DFT results

Cd4HgS3Se2 (#44) was studied in DFT-HSE06, where its calculated band gap equals 1.4 eV.
Within r²SCAN+rVV10, a (11-20) slab of SrSbAsO6 (#149) (10.2 Å thick film) is found to have an ionisation energy of 7.5 eV.
Within BEEF-vdW, Zn incorporated on the Al sublattice in Ti2Pd9Al (#123) (substituted fraction x = 1/4) is found to have a substitution energy E_sub of 1.0 eV.
Within EAM (force field), Co2AgAl4 (R-3m) (remark: doubtful: it relaxed to a cell whose proportions differ from the given one's by over 8%) is found to have an isotropic shear modulus μ (Hill approximation) of 41.33 GPa, a Young's modulus (Voigt–Reuss–Hill average) of 109.8 GPa, a C11 of 180.4 GPa, a C12 of 84.18 GPa, a C13 of 69.72 GPa and a C33 of 159.4 GPa.
A (110) slab of half-Heusler MgPdSb (#216) (15.5 Å thick film) was studied in DFT-r2SCAN, where its mean nearest-neighbour (NN) spacing equals 2.674 angstrom, its separation of the film's two opposite outermost atomic planes equals 13.50 angstrom and its shortest interatomic distance d_min equals 2.581 angstrom.
Mn3Cr8Si5 (#221) was studied in DFT (LDA) (remark: doubtful), where its magnetization M equals 0.0 μ_B/atom.
BaH2Cu3V2O10 (#12) was studied in GAM (remark: not the ground state), where its calculated largest E_g near the Fermi energy equals 1.393 eV and its calculated HOMO-LUMO gap equals 0.000 eV.
Bi incorporated on the Pb sublattice in PbTe3 (#129) (substituted fraction x = 1/8) was studied in LAK, where its density of electronic states g(E) within roughly 0.4 eV on either side of the Fermi level equals 0.412 states/eV per atom.
Ag2Zn3Ga2 (#12) was studied in DFT-PBEsol (remark: doubtful: it relaxed to a cell whose proportions differ from the given one's by over 8%), where its lowest optical phonon frequency at Γ (imaginary shown as negative) equals 75.61 1/cm.
Ga substituting for Al (next to 11 Al and 1 Ge) in Al8Ge (I4/mmm) (1 in 24) was studied in rMS-RPBEl, where its density of electronic states g(E) within roughly 0.4 eV on either side of the Fermi level equals 0.423 states/eV per atom.
Neutral Se on the S site (site 3 of 3) in Mg2Pb2S3Se (#6) (32-atom simulation cell) was studied in r²SCAN+SOC, where its calculated largest E_g near the Fermi energy equals 0.826 eV and its calculated HOMO-LUMO gap equals 0.826 eV.
Within DFT-HSE06, Hf incorporated on the Ta sublattice in wolframite-type scandium tantalate (substituted fraction x = 1/4) is found to have a calculated largest E_g near the Fermi energy of 5.160 eV, a total magnetic moment per cell of 1 μB and a maximum local spin moment of 0.276 μB.
A (100) slab of TlSe-type InGaSe2 (4.1 Å thick film) was studied in DFT-HSE06, where its conduction band minimum below the vacuum level equals 5.4 eV.
Within DFT-r2SCAN, Br substituting for As (6-fold site) in WAs2 (C2/m) (1 in 24) is found to have a substitution energy E_sub of 2.1 eV.
Within DFT-r2SCAN, Cl substituting for Te in Sc2AsTe (R-3m) (1 in 7) is found to have a unit cell dimension a of 3.966 angstrom, a c of 20.01 angstrom, a doped-site bond distance d_avg, averaged over the 6 nearest neighbours of 3.019 angstrom and a relative variation of the volume per atom of -0.923 %.
Mo2NbVSe8 (#25) was studied in DFT-PBEsol, where its magnetization M equals 0.0 μ_B/atom.
A neutral Ca vacancy (site 2 of 2) in SrCa2YPt (P4/mmm) (30-atom cell, from the pure elements) was studied in DFT-r2SCAN, where its defect formation energy equals 1.4 eV.
KAgInCl6 (#5) was studied in TM (remark: doubtful: it includes the strain energy of another functional's geometry), where its formation enthalpy equals -1.1 eV atom⁻¹.
When ZrV2O7 (Pa-3) is measured, the optical gap is 2.05 eV (ceramic, 298 K, UV-vis absorption). cubic zirconium vanadate (#205) was studied in DFT (LDA), where its calculated largest E_g near the Fermi energy equals 2.530 eV and its calculated HOMO-LUMO gap equals 2.530 eV.
Al incorporated on the Co sublattice in B20 cobalt monosilicide (#198) (12.5% Al doping) was studied in DFT-HSE06, where its calculated HOMO-LUMO gap equals 0.000 eV.
Neutral P on the Al site (next to 4 P) in GaAl5P3Sb3 (#25) (24-atom simulation cell) was studied in HLE16, where its calculated largest E_g near the Fermi energy equals 0.607 eV and its calculated HOMO-LUMO gap equals 0.607 eV.
Ti4MnCu (P4/mmm) was studied in DFT-PBEsol, where its density of electronic states g(E) within roughly 0.4 eV on either side of the Fermi level equals 1.313 states/eV per atom.
Within SG4, Mg4CuGa (C2/c) is found to have a density of electronic states g(E) within roughly 0.4 eV on either side of the Fermi level of 0.393 states/eV per atom.
Within DFT-r2SCAN, RbSiH3 (rubidium silanide) (#11) is found to have a unit cell dimension a of 4.943 angstrom, a b of 5.514 angstrom, a c of 7.107 angstrom, a density of 2.115 g cm⁻³, a mean nearest-neighbour (NN) spacing of 1.819 angstrom and an interaxial angle β in the conventional cell of 109.1 deg.
Neutral Rh on the In site in Ti3IrRhIn3 (#174) (pure-element reservoirs, 24-atom supercell) was studied in MACE-MPA-0 (machine-learned potential), where its defect formation energy equals -0.6 eV.
Within HISS, a (11-20) slab of Cr2InCl6 (#162) (12.4 Å thick film) (remark: doubtful: this k-mesh is coarse for a metal) is found to have a conduction band minimum below the vacuum level of 5.4 eV.
Within DFT-HSE06, Sr2MgRhO6 (#87) (remark: not the ground state; doubtful: it includes the strain energy of another functional's geometry) is found to have a formation enthalpy of -1.9 eV atom⁻¹.
K4InBr5 (#87) was studied in DFT-r2SCAN, where its atomic volume equals 36 Å3/atom.
M-type lutetium tantalate (#15) was studied in HSE12s, where its calculated largest E_g near the Fermi energy equals 6.041 eV and its calculated HOMO-LUMO gap equals 6.041 eV.
Within PET-MAD-S 1.6 (machine-learned potential), SrCa4Mg (#123) is found to have an isotropic shear modulus μ (Hill approximation) of 10.98 GPa, a Young's modulus (Voigt–Reuss–Hill average) of 27.15 GPa, a C11 of 31.29 GPa, a C12 of 4.79 GPa, a C13 of 14.74 GPa and a C33 of 23.72 GPa.
A neutral Cu interstitial in YSO (#64) (pure-element reservoirs, 36-atom supercell) was studied in DFT-PBEsol (remark: doubtful: it relaxed to a cell whose proportions differ from the given one's by over 8%), where its defect formation energy equals 3.2 eV.
Within DFT-PBEsol, Sc2CuNi5Ge (#8) is found to have a density of electronic states g(E) within roughly 0.4 eV on either side of the Fermi level of 0.650 states/eV per atom and a mixing energy relative to Sc2Ni6Ge and Sc2Cu6Ge in the C2/m structure of 8.615 meV/atom.